NaZnHSe [R-3m, No. 166] by r2SCAN => effective mass of conduction electrons within the a–b plane 0.17 mₑ, electron effective mass along [001] 0.46 mₑ